Sn4Pb2SeTe5 (P3m1, trigonal); GGA-PBEsol; formation energy -0.3 eV/atom
Lu3AsS2 (P-3m1, trigonal); r²SCAN; mass per unit volume 8.977 g/cc; mean nearest-neighbour (NN) spacing 2.726 Å; lattice parameter a 3.882 Å; c 9.408 Å; mean bond length between the Lu site and its 6 nearest neighbours 2.736 Å
TiHfO4 (I41/a); HSE (remark: doubtful: two programs disagree under PBEsol); c 10.42 Å
zinc-blende BeS (F-43m), +2% uniaxial strain along [001], other dimensions held; HSE; computed minimum direct band gap 6.724 eV
columbite-type SnO2; BLYP (remark: without LO-TO splitting); top zone-centre optical mode 673 1/cm; vs expt.: SnO2 (rutile, P42/mnm): highest zone-centre phonon 777 cm⁻¹ (single crystal, B2g mode)
AgAlS2 (P3m1, trigonal), +3% biaxial strain in the (0001) plane; r²SCAN; (0001) out-of-plane strain -1.620 %
SnSi7 (Pm, monoclinic); B1WC (remark: doubtful); computed energy band gap 0.6 eV
Ca5As5P3 (Cm, monoclinic); PET-OMAD-S+D3(BJ) (machine-learned potential); K_0 56 GPa